{"compound": "otherwise H-covered Si(001)-2×1, calculated in a cell of four dimers", "system": "reaction Cl* + H* → HCl(g) (recombinative desorption) at neighbouring atoms of two dimers in one row (Si-Cl and Si-H), 1.18 nm² cell", "method": "HSE06-D3(BJ)//r²SCAN+rVV10 with a CCSD(T) cluster correction", "remark": "r2SCAN+rVV10 missed its lab check on barriers; a lower path may exist; the saddle may be that of another motion", "activation energy E_a [eV]": 3.19, "E_a,rev (from adsorbed products) [eV]": 0.02}
{"compound": "Si0.5Ge0.5(100) 2×1 with a single H bonded to each dimer atom", "system": "etch step (*Ge)2(*SiH)GeH + HCl(g) → (*Ge)2(*SiH)GeCl + H2(g) (HCl replacing H), A = 1.22 nm² per surface cell", "method": "RPBE//r²SCAN+rVV10", "remark": "r2SCAN+rVV10 missed its lab check on barriers; one random arrangement of the alloy", "forward activation barrier starting from the adsorbed reactant [eV]": 1.28, "TS energy relative to separated reactants [eV]": 1.42, "reverse activation barrier relative to the adsorbed products [eV]": 1.96, "maximum energy climb along the path through desorption, from any state to a later one [eV]": 1.42}
{"compound": "SiO2 (amorphous, OH surface density 4.1/nm²)", "system": "etch step (*O)3SiF + CF4(g) → (*O)2SiF2 + *OCF3 (CF4 breaking the Si-O back bond), cleavage of the 1.63 Å bond of the Si initially coordinated by F at 1.56 Å and O at 1.61, 1.62 and 1.63 Å, cell area 1.45 nm²", "method": "HSE06-D3(BJ)//r²SCAN+rVV10 with a ωB97M-V cluster correction", "remark": "r2SCAN+rVV10 missed its lab check on barriers; one patch of a glass that a learned potential made; one site of one small amorphous model; the surface is metastable, as it has a lower form", "E(TS) − E(adsorbed reactants) [eV]": 3.19, "barrier height relative to the separated reactants [eV]": 2.67, "ΔE‡_rev [eV]": 4.30, "overall barrier height (largest energy of any state relative to any preceding state) [eV]": 3.19}
{"compound": "β-Si3N4(0001) terminated with 6.0 NH2 and 6.0 NH groups per nm²", "system": "reaction N-GaMe2* + NH3 → N-GaMe(NH2)* + CH4 (co-reactant's ligand exchange; following N-H* + GaMe3 → N-GaMe2* + CH4; the grafted Ga is bonded to one N and one NH2 of the surface), lateral cell area of 1.50 nm²", "method": "ωB97M-V//r²SCAN+rVV10", "remark": "r2SCAN+rVV10 missed its lab check on barriers", "surface reaction barrier from the adsorbed reactant, E_act [eV]": 1.74, "transition state energy with respect to the isolated reactants [eV]": 1.31, "reverse barrier height with respect to an intermediate [eV]": 2.07}